First-principles data

At the r2SCAN level, PdPtAl4 in P4/mmm shows a calculated density of 6.61 g/cm^3, an energy relative to competing phases of 25 meV atom⁻¹, a cohesive energy of 4.82 eV per atom and a density of states at the Fermi level of 0.37 per eV per atom.
According to r2SCAN+rVV10, Ba2HgO2I2 in C2/m has a calculated density of 6.29 g/cm^3, an energy relative to competing phases of -83 meV atom⁻¹ and a cohesive energy of 4.02 eV per atom.
At the r2SCAN level, KRh2As2 in I4/mmm shows a calculated density of 6.11 g/cm^3, an energy relative to competing phases of -123 meV atom⁻¹, a cohesive energy of 4.20 eV per atom and a density of states at the Fermi level of 0.29 per eV per atom.
According to r2SCAN, SrNi4Sn2 in I4/mcm has a calculated density of 7.84 g/cm^3, an energy relative to competing phases of 17 meV atom⁻¹, a cohesive energy of 4.13 eV per atom and a density of states at the Fermi level of 0.66 per eV per atom.
At the r2SCAN+rVV10 level, LiAgBr2 in I41/amd shows a calculated density of 5.12 g/cm^3, an energy relative to competing phases of 18 meV atom⁻¹ and a cohesive energy of 3.01 eV per atom.
According to r2SCAN, YAgS2 in P3121 (without spin polarization) has a calculated density of 4.89 g/cm^3.
According to r2SCAN+D4, LiICl4 in P-1 has a calculated density of 3.03 g/cm^3 and an energy relative to competing phases of 44 meV atom⁻¹.
According to rev-vdW-DF2, LiPaN2 in R-3m has a calculated density of 9.11 g/cm^3.
According to r2SCAN+rVV10, HfNF in R-3m has a calculated density of 9.19 g/cm^3 and a cohesive energy of 6.89 eV per atom.
At the r2SCAN level, βII-Li2ZnSiO4 shows a calculated density of 3.54 g/cm^3, an energy relative to competing phases of -36 meV atom⁻¹ and a cohesive energy of 5.08 eV per atom.
According to r2SCAN+rVV10, CoSc3O6 in R3 has a calculated density of 4.50 g/cm^3, an energy relative to competing phases of 96 meV atom⁻¹ and a cohesive energy of 6.66 eV per atom.
At the r2SCAN+U level, CsLiMoO4 in P3 shows a calculated density of 3.59 g/cm^3 and an energy relative to competing phases of 51 meV atom⁻¹.
According to r2SCAN, LuZn3 in Pnma has a calculated density of 8.98 g/cm^3, an energy relative to competing phases of -10 meV atom⁻¹, a cohesive energy of 2.56 eV per atom and a density of states at the Fermi level of 0.38 per eV per atom.
At the r2SCAN level, SrInGaP2 in P63mc shows a calculated density of 4.55 g/cm^3, an energy relative to competing phases of 26 meV atom⁻¹ and a cohesive energy of 3.53 eV per atom.
At the r2SCAN level, Na4HgTlSb in R3m shows a calculated density of 5.26 g/cm^3, an energy relative to competing phases of 60 meV atom⁻¹, a cohesive energy of 1.70 eV per atom and a density of states at the Fermi level of 0.28 per eV per atom.
According to r2SCAN, YRh3CdIn in P3m1 has a calculated density of 9.98 g/cm^3, a cohesive energy of 4.60 eV per atom and a density of states at the Fermi level of 0.238 per eV per atom.
According to r2SCAN+D4, Sc2O2ICl in P4mm has a calculated density of 4.22 g/cm^3 and an energy relative to competing phases of 82 meV atom⁻¹.
According to r2SCAN+rVV10, Cs2AuNbS4 in P21/m has a calculated density of 4.50 g/cm^3, an energy relative to competing phases of -4 meV atom⁻¹ and a cohesive energy of 4.25 eV per atom.
At the r2SCAN+rVV10 level, CaPbTi2O6 in Pmc21 shows a calculated density of 6.22 g/cm^3, an energy relative to competing phases of 18 meV atom⁻¹ and a cohesive energy of 6.26 eV per atom.
At the r2SCAN level, Y2MgO4 in Fd-3m shows a calculated density of 4.41 g/cm^3, an energy relative to competing phases of 189 meV atom⁻¹ and a cohesive energy of 6.47 eV per atom.
According to r2SCAN+rVV10, LiInGeTe4 in Pc has a calculated density of 5.16 g/cm^3, an energy relative to competing phases of 17 meV atom⁻¹ and a cohesive energy of 3.05 eV per atom.
According to r2SCAN+rVV10, Rh2IrPt4Cu2 in I4mm has a calculated density of 17.40 g/cm^3, an energy relative to competing phases of 22 meV atom⁻¹, a cohesive energy of 5.87 eV per atom and a density of states at the Fermi level of 0.94 per eV per atom.
At the r2SCAN level, ZnSb2O6 in P-31m shows a calculated density of 6.43 g/cm^3, an energy relative to competing phases of 79 meV atom⁻¹ and a cohesive energy of 4.15 eV per atom. In experiments on ZnSb2O6 (ordonezite, P42/mnm), the density is 6.64 g/cm³.
At the r2SCAN level, CsCuCdS2 in Cm shows a calculated density of 4.86 g/cm^3 and a cohesive energy of 3.16 eV per atom.
According to rev-vdW-DF2, TiClF3 in I4mm has a calculated density of 2.64 g/cm^3 and an energy relative to competing phases of 59 meV atom⁻¹.
According to r2SCAN, antiperovskite Ti3TlC has a calculated density of 7.83 g/cm^3, an energy relative to competing phases of 15 meV atom⁻¹, a cohesive energy of 5.28 eV per atom and a density of states at the Fermi level of 0.58 per eV per atom.
At the r2SCAN level, Ce3Ni2Al3B in P-62m shows a calculated density of 6.32 g/cm^3, an energy relative to competing phases of 202 meV atom⁻¹, a cohesive energy of 4.59 eV per atom and a density of states at the Fermi level of 1.01 per eV per atom.
At the r2SCAN level, CaMg2Au in Cmcm shows a calculated density of 4.97 g/cm^3, an energy relative to competing phases of -8 meV atom⁻¹, a cohesive energy of 2.76 eV per atom and a density of states at the Fermi level of 0.46 per eV per atom.
At the r2SCAN level, Na2O in Fm-3m shows a calculated density of 2.50 g/cm^3, an energy relative to competing phases of -391 meV atom⁻¹ and a cohesive energy of 3.03 eV per atom. When it is measured, the density is 2.395 g/cm³ and the cohesive energy is 3.03 eV per atom (heats of formation).
According to r2SCAN, MgNiGa in Imma has a calculated density of 5.87 g/cm^3, a cohesive energy of 3.44 eV per atom and a density of states at the Fermi level of 0.30 per eV per atom.
At the r2SCAN+rVV10 level, Al9BAsN9 in P3m1 shows a calculated density of 3.52 g/cm^3 and a cohesive energy of 5.78 eV per atom.
At the r2SCAN+D4 level, ZrPO3N in C2/m shows a calculated density of 4.72 g/cm^3.